Calculations on Cr2Rh3 [I4/mmm] with PBEsol+SOC yield a D(E) averaged from about 0.2 eV below to about 0.2 eV above EF of 1.428 states/eV per atom, a largest atomic spin magnetic moment of 1.836 μ_B and a maximum absolute local orbital moment of 0.023 μ_B. With PBEsol+SOC, we obtain for Al₅Cr₄Fe [P4/mmm] a D(E) averaged from about 0.2 eV below to about 0.2 eV above EF of 0.734 states/eV per atom, a largest atomic spin magnetic moment of 2.463 μ_B and a maximum absolute local orbital moment of 0.028 μ_B. Calculations on Li₇Pt [Fm3̄m] (+2% equibiaxial strain in (001)) with GGA-PBEsol (remark: doubtful: the k-mesh, or the interpolation on it, may be too coarse) yield a D(E) averaged from about 0.2 eV below to about 0.2 eV above EF of 0.357 states/eV per atom. With r²SCAN, we obtain for AsCoNi [P4/nmm] a D(E) averaged from about 0.2 eV below to about 0.2 eV above EF of 0.301 states/eV per atom and a relative energy vs. the P6̄2m polymorph of -72.52 meV atom⁻¹. Calculations on Ta2SiGe [Pmmm] with LDA yield a D(E) averaged from about 0.2 eV below to about 0.2 eV above EF of 0.432 states/eV per atom and an average Fermi velocity of 7.931 10⁵ m/s. With r²SCAN, we obtain for CaCo₂MgSi₂ [P3̄m1] a D(E) averaged from about 0.2 eV below to about 0.2 eV above EF of 0.334 states/eV per atom, a spin polarization near the Fermi level of 26.97 % and a largest atomic spin magnetic moment of 0.623 μ_B. With r²SCAN, we obtain for Pd8Ag [I4/mmm] (+3.6% biaxial strain in the (001) plane, other dimensions held) a D(E) averaged from about 0.2 eV below to about 0.2 eV above EF of 1.843 states/eV per atom, an energy relative to the unstrained structure of 39.88 meV atom⁻¹ and an average in-plane stress (tensile positive) of 10.40 GPa. Calculations on Al₅Co₄Cu [R3̄m] (+2% equibiaxial strain in (0001)) with GGA-PBEsol yield a D(E) averaged from about 0.2 eV below to about 0.2 eV above EF of 0.585 states/eV per atom, an energy relative to the unstrained structure of 11.28 meV atom⁻¹ and an average in-plane stress (tensile positive) of 7.526 GPa. Calculations on AlAuTi₂ [I4/mmm] with LDA yield a D(E) averaged from about 0.2 eV below to about 0.2 eV above EF of 1.239 states/eV per atom and an average Fermi velocity of 3.052 10⁵ m/s. Calculations on AlPtTi [P6₃/mmc] with WC yield a D(E) averaged from about 0.2 eV below to about 0.2 eV above EF of 0.719 states/eV per atom. With SG4, we obtain for ZrTa3Si3Ge [Pm] a D(E) averaged from about 0.2 eV below to about 0.2 eV above EF of 0.521 states/eV per atom. Calculations on Ta3Sb4 [I4/mmm] with GGA-PBEsol yield a D(E) averaged from about 0.2 eV below to about 0.2 eV above EF of 0.440 states/eV per atom. With mBEEF, we obtain for Pt3Pd2Cu [P-3m1] (at 3 GPa) a D(E) averaged from about 0.2 eV below to about 0.2 eV above EF of 1.342 states/eV per atom. Calculations on NbCo2NiSi5 [P3m1] with r2SCAN+rVV10 yield a D(E) averaged from about 0.2 eV below to about 0.2 eV above EF of 0.217 states/eV per atom. With GGA-PBEsol, we obtain for Co₄Ga₃Sn [P4/mmm] a D(E) averaged from about 0.2 eV below to about 0.2 eV above EF of 0.656 states/eV per atom. With GGA-PBEsol, we obtain for Al₅Cu₄Fe [P4/mmm] a D(E) averaged from about 0.2 eV below to about 0.2 eV above EF of 0.251 states/eV per atom. With PBEsol+SOC, we obtain for Ni₂NpSi₂ [I4/mmm] (remark: not the ground state; doubtful) a D(E) averaged from about 0.2 eV below to about 0.2 eV above EF of 2.291 states/eV per atom and a largest atomic spin magnetic moment of 0.025 μ_B. Calculations on GaPt₂Si [P2₁/m] with r²SCAN yield a D(E) averaged from about 0.2 eV below to about 0.2 eV above EF of 0.218 states/eV per atom. Calculations on Hf2GaC [R3m] (at 6 GPa) with r²SCAN (remark: doubtful: the average over energy may be far from the value at the Fermi level itself, and can even change the other way) yield a D(E) averaged from about 0.2 eV below to about 0.2 eV above EF of 0.244 states/eV per atom. With r²SCAN, we obtain for AgZn₅ [P4/mmm] a D(E) averaged from about 0.2 eV below to about 0.2 eV above EF of 0.256 states/eV per atom and a relative energy vs. the P6̄2m polymorph of 49.53 meV atom⁻¹. Calculations on P₂S₂Te [I4/mmm] with LDA yield a D(E) averaged from about 0.2 eV below to about 0.2 eV above EF of 0.443 states/eV per atom. Calculations on Co₇Ni₂ [Immm] (lattice parameters set to Ni₂Cu₇ values) with GGA-PBEsol yield a D(E) averaged from about 0.2 eV below to about 0.2 eV above EF of 1.145 states/eV per atom, a spin polarization near the Fermi level of -72.03 % and a largest atomic spin magnetic moment of 1.746 μ_B. With LDA (VWN), we obtain for CuHg₇ [Cmmm] a D(E) averaged from about 0.2 eV below to about 0.2 eV above EF of 0.320 states/eV per atom. With mBEEF, we obtain for 1T-niobium diselenide (+1.2% uniaxial deformation along [112̄0]) a D(E) averaged from about 0.2 eV below to about 0.2 eV above EF of 0.612 states/eV per atom and an average Fermi velocity of 4.444 10⁵ m/s. With HSE12s, we obtain for Ti5Ru3 [P4/mmm] (+2.4% biaxial strain in the (100) plane, other dimensions held) a D(E) averaged from about 0.2 eV below to about 0.2 eV above EF of 0.604 states/eV per atom. Calculations on BaPtN [P42/mmc] with r²SCAN yield a D(E) averaged from about 0.2 eV below to about 0.2 eV above EF of 0.283 states/eV per atom. With AM05, we obtain for C₂LuNi [P4/nmm] a D(E) averaged from about 0.2 eV below to about 0.2 eV above EF of 0.418 states/eV per atom. With LDA, we obtain for Co₄MoPt [F4̄3m] a D(E) averaged from about 0.2 eV below to about 0.2 eV above EF of 1.531 states/eV per atom, a spin polarization near the Fermi level of -55.50 % and a largest atomic spin magnetic moment of 0.654 μ_B. Calculations on GaTi₃ [I4/mmm] with LDA (VWN) yield a D(E) averaged from about 0.2 eV below to about 0.2 eV above EF of 0.964 states/eV per atom and an average Fermi velocity of 2.497 10⁵ m/s. With LDA, we obtain for Ge₄IrNiZr₂ [Pm] (+3% uniaxial deformation along [001]) a D(E) averaged from about 0.2 eV below to about 0.2 eV above EF of 0.372 states/eV per atom. With TASK, we obtain for CrCuIn₂S₄ [Amm2] a D(E) averaged from about 0.2 eV below to about 0.2 eV above EF of 0.094 states/eV per atom, a spin polarization near the Fermi level of 74.46 % and a largest atomic spin magnetic moment of 4.220 μ_B. Calculations on D019 SnTi₃ (+1.5% strain along the [0001] axis, no transverse cell relaxation) with v2-sregTM (remark: doubtful: the average over energy may be far from the value at the Fermi level itself, and can even change the other way) yield a D(E) averaged from about 0.2 eV below to about 0.2 eV above EF of 1.113 states/eV per atom.